DFT results

Q: What does r²SCAN+rVV10 give for CsNaF₂ in No. 129?
A: The mass per unit volume is 4.22 g/cm^3, the energy relative to the most stable decomposition products is 20 meV per atom and the cohesive energy is 3.85 eV/atom.

Q: What does DFT-r2SCAN give for Y₂IrO₆ in No. 14?
A: The mass per unit volume is 6.60 g/cm^3, the energy relative to the most stable decomposition products is 38 meV per atom and the cohesive energy is 6.07 eV/atom.

Q: What does r²SCANh give for Cu₂InSe₃ in No. 9?
A: The mass per unit volume is 5.79 g/cm^3 and the energy relative to the most stable decomposition products is 14 meV per atom.

Task: estimate the DFT-r2SCAN result for ZrNb₂W in No. 225.
Answer: mass per unit volume 10.51 g/cm^3, energy relative to the most stable decomposition products 138 meV per atom, cohesive energy 6.54 eV/atom and DOS at the Fermi level 1.41 per eV per atom

Q: What does r²SCAN+rVV10 give for SrLa₄Zn₅ in No. 123?
A: The mass per unit volume is 6.08 g/cm^3, the energy relative to the most stable decomposition products is 19 meV per atom, the cohesive energy is 3.02 eV/atom and the DOS at the Fermi level is 0.75 per eV per atom.

Task: estimate the DFT-r2SCAN result for Ga2SnTe in I-42d.
Answer: mass per unit volume 5.35 g/cm^3, energy relative to the most stable decomposition products 36 meV per atom and cohesive energy 2.99 eV/atom

Task: estimate the DFT-r2SCAN result for Heusler Rh₂MnGe.
Answer: mass per unit volume 10.07 g/cm^3, energy relative to the most stable decomposition products -15 meV per atom, cohesive energy 5.08 eV/atom and DOS at the Fermi level 0.28 per eV per atom

Q: What does r²SCAN+U give for Ge₂VO₆ in No. 15?
A: The mass per unit volume is 4.28 g/cm^3 and the energy relative to the most stable decomposition products is 97 meV per atom.

Q: What does DFT-r2SCAN give for SiTeS in No. 2?
A: The mass per unit volume is 3.18 g/cm^3, the energy relative to the most stable decomposition products is 29 meV per atom and the cohesive energy is 3.70 eV/atom.

Task: estimate the DFT-r2SCAN result for ZnBe₂S₃ in No. 43.
Answer: mass per unit volume 3.10 g/cm^3, energy relative to the most stable decomposition products 18 meV per atom and cohesive energy 4.10 eV/atom

Q: What does DFT-r2SCAN give for CsDyO₂ in No. 194?
A: The mass per unit volume is 7.38 g/cm^3 and the energy relative to the most stable decomposition products is -36 meV per atom.

Task: estimate the DFT-r2SCAN result for LiMn₃O₆ in No. 8.
Answer: mass per unit volume 4.68 g/cm^3, energy relative to the most stable decomposition products 14 meV per atom and cohesive energy 4.93 eV/atom

Q: What does DFT-r2SCAN give for Li₈Mg in No. 148?
A: The mass per unit volume is 0.71 g/cm^3, the energy relative to the most stable decomposition products is 3 meV per atom, the cohesive energy is 1.60 eV/atom and the DOS at the Fermi level is 0.50 per eV per atom.

Task: estimate the DFT-r2SCAN result for Rh₂ZrSi in No. 63.
Answer: mass per unit volume 8.80 g/cm^3, energy relative to the most stable decomposition products 22 meV per atom, cohesive energy 6.34 eV/atom and DOS at the Fermi level 0.52 per eV per atom

Q: What does r²SCAN+rVV10 give for BaSr₃O₄ in No. 221?
A: The mass per unit volume is 5.32 g/cm^3, the energy relative to the most stable decomposition products is 44 meV per atom and the cohesive energy is 5.36 eV/atom.

Q: What does DFT-r2SCAN give for Sr₃In₃Ga₂ in No. 63?
A: The mass per unit volume is 5.38 g/cm^3, the energy relative to the most stable decomposition products is 28 meV per atom, the cohesive energy is 2.85 eV/atom and the DOS at the Fermi level is 0.25 per eV per atom.

Task: estimate the DFT-HSE06 result for Er₂Te₄O₁₁ in No. 15.
Answer: mass per unit volume 6.91 g/cm^3 and energy relative to the most stable decomposition products -1 meV per atom

Task: estimate the DFT-r2SCAN result for BaPdIn₆ in No. 123.
Answer: mass per unit volume 7.28 g/cm^3, energy relative to the most stable decomposition products 12 meV per atom, cohesive energy 3.06 eV/atom and DOS at the Fermi level 0.30 per eV per atom

Q: What does r²SCAN+rVV10 give for Cu₂GeTeS₂ in No. 9?
A: The mass per unit volume is 5.26 g/cm^3, the energy relative to the most stable decomposition products is 63 meV per atom and the cohesive energy is 3.76 eV/atom.

Q: What does DFT-r2SCAN give for Ni2NbGa in P63/mmc?
A: The mass per unit volume is 8.70 g/cm^3, the energy relative to the most stable decomposition products is -17 meV per atom, the cohesive energy is 5.04 eV/atom and the DOS at the Fermi level is 0.59 per eV per atom.

Task: estimate the r²SCAN+rVV10 result for CuMg₂AlSe₄ in No. 82.
Answer: mass per unit volume 4.00 g/cm^3, energy relative to the most stable decomposition products 26 meV per atom and cohesive energy 3.87 eV/atom

Q: What does DFT-r2SCAN give for Ho₄C₂As in No. 63?
A: The mass per unit volume is 9.09 g/cm^3, the energy relative to the most stable decomposition products is -13 meV per atom and the DOS at the Fermi level is 0.17 per eV per atom.

Task: estimate the DFT-r2SCAN result for Zr₂TiC₂ in No. 12.
Answer: mass per unit volume 5.80 g/cm^3, energy relative to the most stable decomposition products 65 meV per atom, cohesive energy 7.08 eV/atom and DOS at the Fermi level 0.35 per eV per atom

Task: estimate the DFT-r2SCAN result for Pr2W2C3 in C2/m.
Answer: mass per unit volume 10.05 g/cm^3, energy relative to the most stable decomposition products -9 meV per atom and DOS at the Fermi level 0.28 per eV per atom

Q: What does DFT-r2SCAN give for Ag3FeV2O8 in C2/c?
A: The mass per unit volume is 5.65 g/cm^3, the energy relative to the most stable decomposition products is 0 meV per atom and the cohesive energy is 4.89 eV/atom.

Task: estimate the DFT-r2SCAN result for AuScSe₂ in No. 166.
Answer: mass per unit volume 6.36 g/cm^3

Q: What does r²SCAN+rVV10 give for CdZn₄Se₅ in No. 119?
A: The mass per unit volume is 5.43 g/cm^3, the energy relative to the most stable decomposition products is 9 meV per atom and the cohesive energy is 2.96 eV/atom.

Task: estimate the DFT-r2SCAN result for LuHgPb in No. 65.
Answer: mass per unit volume 12.80 g/cm^3, energy relative to the most stable decomposition products 41 meV per atom, cohesive energy 2.87 eV/atom and DOS at the Fermi level 0.55 per eV per atom

Task: estimate the r²SCAN+U+rVV10 result for LaMoO₃ in No. 62.
Answer: mass per unit volume 7.04 g/cm^3 and energy relative to the most stable decomposition products -89 meV per atom

Task: estimate the DFT-r2SCAN result for Ca₅Zn₃ in No. 140.
Answer: mass per unit volume 2.80 g/cm^3, energy relative to the most stable decomposition products -2 meV per atom, cohesive energy 2.05 eV/atom and DOS at the Fermi level 0.89 per eV per atom

In experiments on Hf2TlC (P63/mmc), the density is 13.65 g/cm³ (M2AX (211 MAX phase), theoretical density from lattice parameters).
Q: What does DFT-r2SCAN give for Hf₂TlC in No. 194?
A: The mass per unit volume is 13.41 g/cm^3, the energy relative to the most stable decomposition products is -41 meV per atom, the cohesive energy is 6.33 eV/atom and the DOS at the Fermi level is 0.23 per eV per atom.

Q: What does DFT-r2SCAN give for KZn₄Sb₃O₁₂ in No. 146?
A: The mass per unit volume is 5.67 g/cm^3, the energy relative to the most stable decomposition products is -17 meV per atom and the cohesive energy is 4.07 eV/atom.